Simulation summary

Hf-doped stepped Rh(211) (one dopant atom on the Rh site 2.2 Å below the surface); r2SCAN+rVV10 on rescaled rev-vdW-DF2 geometries (remark: the same calculation in rev-vdW-DF2 missed its lab check on pure metals; the slab may have a lower magnetic state); substitution energy (Hf taken from solid Hf, Rh returned to solid Rh) -2.99 eV; segregation energy (from the like site 4.5 Å deep, negative if this site is favored) -0.61 eV
single As-for-Si substitution in the top atomic layer of the Si-terminated (112) facet of tetragonal-phase MoSi2; rev-vdW-DF2 (remark: this method missed its lab check on pure metals); substitution energy (As taken from gaseous AsH3 minus 3/2 H2, Si returned to solid Si) -1.35 eV; segregation energy (from the like site 4.4 Å deep, negative if this site is favored) -1.13 eV